{"compound": "GaSn2Sb", "space_group": "I-42d", "system": "Cd substituting for Ga, 1 in 8", "method": "DFT-PBEsol", "near-Fermi-level density of states (DOS, window half-width ≈ 0.4 eV) [states/eV per atom]": 0.162}
{"compound": "WMo₂VTe₈", "space_group": "P1, No. 1", "system": "neutral Te on the Mo site (site 1 of 2), 24-atom cell", "method": "DFT-HSE06", "remark": "doubtful", "total spin magnetic moment of the cell [Bohr magnetons]": 2.223, "highest spin magnetic moment among all atomic sites [Bohr magnetons]": 1.664}
{"compound": "Lu₂FeS₄", "space_group": "Fd3̄m, No. 227", "system": "Au on the Fe site, 1 in 4", "method": "TM", "near-Fermi-level density of states (DOS, window half-width ≈ 0.4 eV) [states/eV per atom]": 0.300, "DOS spin polarization near EF [%]": -74.65, "total spin magnetic moment of the cell [Bohr magnetons]": 12.99, "highest spin magnetic moment among all atomic sites [Bohr magnetons]": 3.451}
{"compound": "CdSnWO₆", "space_group": "P4₂nm, No. 102", "system": "neutral O vacancy (4-fold site), 36-atom cell, from the pure elements", "method": "DFT-HSE06", "remark": "doubtful: it includes the strain energy of another functional's geometry", "energy of formation [eV]": 3.77}